Calculated properties

DFT-r2SCAN predicts that an O vacancy holding one H in amorphous In-Al-Zn oxide (In:Al:Zn = 3:1:2) (charge 0, with H bonded to In at 1.93 Å, In at 2.03 Å, and 2.60 Å from the nearest O) (remark: a learned potential made the glass) has a Bader charge of H of -0.50 e.
DFT-r2SCAN predicts that an additional H atom in a-Ru₇₂B₂₈ (most stable position in a single cell, ruthenium neighbors at 1.81, 1.88, 1.93 and 2.16 Å) (remark: a learned potential made the glass) has a Bader charge of H of -0.17 e, a rough partial volume of H of 1.7 Å³ and a largest displacement of a host atom (one of Ru) of 0.07 Å.
DFT-r2SCAN gives a H interstitial in Ta₄N₅ (I4/m, No. 87) (alternative low-energy site, H coordinated by 1 N, 1.22 Å from the nearest ideal N position) a Bader charge of H of 0.46 e and a Bader volume of H of 2.3 Å³.
DFT-r2SCAN predicts that H_O in a-SnZnO (Sn:Zn = 1:1) (Sn–H–Sn bridge in charge state 0, bonds of 1.78 and 2.11 Å, min. H···O separation 2.51 Å) (remark: a learned potential made the glass) has a Bader charge of H of -0.38 e.